{"formula": "Mg-Y-Pd compound MgYPd", "sg": "P6̄2m, #189", "xc": "PBEsol", "E_f [eV/atom]": -0.67}
{"formula": "SiSn", "sg": "I2₁3, #199", "xc": "r²SCAN", "a [angstrom]": 7.328, "theoretical density [g/cm3]": 4.956, "avg. NN distance rNN [angstrom]": 2.569, "closest contact distance among atoms other than hydrogen [angstrom]": 2.569}
{"formula": "BrISc", "sg": "P2₁/m, #11", "case": "2D sheet, 1-layer slab", "xc": "r2SCAN+D3(BJ)", "WF [eV]": 3.28}
{"formula": "orthorhombic Cd₂O₄Sn", "case": "Al on the Sn site, 1-in-4 replacement", "xc": "LDA", "net μ_spin per cell [μB]": 1, "maximum local spin moment [μB]": 0.150}
{"formula": "C15 Pt₂Pu", "case": "Ti on the Pu site, 1-in-8 replacement", "xc": "MACE-MPA-0 (machine-learned potential)", "substitution energy [eV]": 1.52}
{"formula": "Zr-Ag-Pd-Sn compound ZrAgPdSn", "sg": "F4̄3m, #216", "xc": "mBEEF", "average volume per atom [Å^3/atom]": 18.4}
{"formula": "TiPt2Al4", "sg": "R-3m", "xc": "LDA", "density of states within about 0.2 eV of the Fermi energy [states/eV per atom]": 0.686, "spin polarisation near the Fermi level [%]": 27.60, "maximum local spin moment [μB]": 0.348}
{"formula": "D022 NbPd₃", "case": "Pt on the Pd site (site 1 of 2), 1-in-27 replacement", "xc": "r²SCAN", "substitution energy [eV]": -0.44}
{"formula": "calcium zinc silicide CaZn₂Si₂", "sg": "I4/mmm, #139", "case": "(100) surface plane, 6.3 Å thick layer", "xc": "vdW-DF3-opt2", "density of states within about 0.2 eV of the Fermi energy [states/eV per atom]": 0.465}
{"formula": "lithium barium calcium phosphide Li₂BaCaP₂", "sg": "P3̄m1, #164", "case": "(112̄0) surface plane, 4.4 Å thick layer", "xc": "sX-LDA", "calculated minimum direct band gap [eV]": 0.852}
{"formula": "cobalt chloride CoCl₃", "sg": "P3̄1m, #162", "case": "2D sheet, thickness of 2 layers", "xc": "LDA", "calculated minimum direct band gap [eV]": 0.938}
{"formula": "magnesium gallium arsenide MgGaAs", "sg": "C2, #5", "xc": "HSE06", "average volume per atom [Å^3/atom]": 22.6}
{"formula": "vanadium tungsten germanide V₃W₃Ge₂", "sg": "R32, #155", "xc": "PET-OMat-S (machine-learned potential)", "remark": "without LO-TO splitting", "highest phonon wavenumber at q = 0 (without LO–TO splitting) [1/cm]": 301}
{"formula": "titanium germanide Ti₅Ge₃", "sg": "Fmmm, #69", "case": "neutral vacancy on the Ge sublattice (9-fold site), titanium-rich, 32 atoms/cell", "xc": "r2SCAN+D3(BJ)-ATM", "E_f [eV]": 1.26}
{"formula": "Sn4MgZnO6", "sg": "Pm", "xc": "r²SCAN", "CBM effective mass [m0]": 0.46}
{"formula": "Mo-Al compound Mo₂Al", "sg": "P3̄m1, #164", "xc": "PBEsol", "E_f [eV/atom]": -0.15}
{"formula": "tetragonal O₂Zr", "case": "Ag on the Zr site, with 12.5% silver", "xc": "r²SCAN", "net μ_spin per cell [μB]": 0.999, "maximum local spin moment [μB]": 0.282}
{"formula": "vanadium molybdenum niobium sulfide VMoNbS₆", "sg": "Cm, #8", "xc": "optB88-vdW", "density of states within about 0.2 eV of the Fermi energy [states/eV per atom]": 0.403}
{"formula": "Mg-Sc-In compound MgSc₃In", "sg": "Cmcm, #63", "case": "(001) surface plane, 7.0 Å thick layer", "xc": "r²SCAN", "surface formation energy [J/m^2]": 1.19}
{"formula": "zinc telluride ZnTe", "sg": "P6₄22, #181", "case": "Sc on the Zn site, 1-in-12 replacement", "xc": "r²SCAN", "remark": "doubtful: the moment doesn't fit the electron count, so bands are partly filled on this k-mesh", "net μ_spin per cell [μB]": 0.638, "maximum local spin moment [μB]": 0.312}
{"formula": "Tl5Te3", "sg": "I4/mcm", "case": "P substituting for Te (10-fold site), 1 in 12", "xc": "SevenNet-0 (machine-learned potential)", "substitution energy [eV]": 1.54}
{"formula": "NiAs-type ScTe", "case": "Hf on the Sc site, 1-in-24 replacement", "xc": "PBEsol", "density of states within about 0.4 eV of the Fermi energy [states/eV per atom]": 0.782}
{"formula": "AsNb₂P₂Ta", "sg": "Imm2, #44", "case": "neutral vacancy on the Ta sublattice (next to 6 P), simulation box of 48 atoms", "xc": "r²SCAN", "average outward displacement of the defect's nearest neighbors [angstrom]": -0.013, "maximum host-atom displacement Δr_max [angstrom]": 0.071}
{"formula": "Ga₃N₂P", "sg": "P31m, #157", "case": "(101̄0) surface plane, 10.2 Å thick layer", "xc": "PBEsol", "electron affinity [eV]": 4.36}
{"formula": "AsGa₂P", "case": "thin (010)-oriented layer, t_film ≈ 14 Å, surface ∥ parent {11-20}_hex, N replacing the outermost As", "xc": "PBEsol+D3", "calculated bandgap [eV]": 0.30}
{"formula": "SSe₅Zr₃", "sg": "P31m, #157", "case": "2D sheet, 1-layer slab", "xc": "rev-vdW-DF2", "ionization energy [eV]": 5.86}
{"formula": "hafnium zirconium carbide Hf₂Zr₃C₅", "sg": "C2/m, #12", "case": "(100) surface plane, 4.7 Å thick layer", "xc": "PBEsol", "surface formation energy [J/m^2]": 4.14}
{"formula": "V7Ge", "sg": "I4/mmm", "case": "neutral V vacancy (site 1 of 3), 32-atom cell", "xc": "r²SCAN", "average outward displacement of the defect's nearest neighbors [angstrom]": -0.092, "maximum host-atom displacement Δr_max [angstrom]": 0.099}
{"formula": "copper molybdenum oxide CuMoO₄", "sg": "Cmcm, #63", "case": "(110) surface plane, 9.6 Å thick layer", "xc": "PBEsol", "surface formation energy [J/m^2]": 1.98}
{"formula": "strontium platinum indium germanide Sr₂Pt₃InGe₄", "sg": "P4̄m2, #115", "case": "neutral Pt on the Ge site (site 2 of 3), 30-atom supercell, referenced to the pure elements", "xc": "PET-OMAD-S (machine-learned potential)", "E_f [eV]": 0.89}
{"formula": "indium gallium aluminum nitride InGaAl₂N₄", "sg": "I4̄2m, #121", "case": "neutral Ga on the N site, simulation box of 40 atoms", "xc": "r²SCAN", "calculated width of the largest electronic gap close to EF [eV]": 1.325, "calculated energy separation between the highest filled and lowest empty states [eV]": 0.719}
{"formula": "rock-salt AlN", "case": "B on the Al site, 1-in-16 replacement", "xc": "r²SCAN", "a [angstrom]": 4.041, "mean distance between the dopant and its 6 nearest neighbours [angstrom]": 1.916, "ΔV/V (per-atom volumes) [%]": 0.544}